Calculated properties

Crystal	Space group	Case	Functional	Shortest Re–O separation, defect charge -4 [Å]	Re off-site displacement, q = -4 [Å]	Shortest Re–O separation, defect charge -5 [Å]	Re off-site displacement, q = -5 [Å]
HfZrO4	P-1	Re on Zr's site, an ordered alloy	HSE06 hybrid DFT	2.00	0.56	2.06	0.62